formula, system, method, remark, Bader atomic charge Q of the attacked boron centre [e], QTAIM charge of the leaving C atom [e]
"SiBCN glass (H atomic fraction 8%, model stoichiometry Si28B24N54C8H10)", "reaction B-C + H2 → B-H + H-C of one molecule with one B-C bond, at one 1.61 Å bond picked as typical, with the attacked B bonded to 2 N and 1 C, and the leaving C to 1 B and 3 Si at angles of 102°, 110° and 132° to the bond, before the molecule comes", r2SCAN+rVV10, the glass is a bond-switching model, 2.17, -2.74